[HSE06 hybrid DFT] monoclinic ZrTiRh2Sb2 in Pm, No. 6: theoretical least direct gap = 1.49 eV, theoretical band gap with spin-orbit coupling = 1.45 eV, theoretical least direct gap with spin-orbit coupling = 1.45 eV
[HSE06 hybrid DFT] monoclinic Sr2InRuO6 in C2/m, No. 12: theoretical least direct gap = 2.66 eV
[r2SCAN meta-GGA] monoclinic Cs2Rb2RhO4 in C2/m, No. 12: theoretical least direct gap = 1.15 eV
[r2SCAN+U+rVV10] monoclinic Fe2PtI8 in C2/m, No. 12: theoretical least direct gap = 1.17 eV, theoretical band gap with spin-orbit coupling = 1.05 eV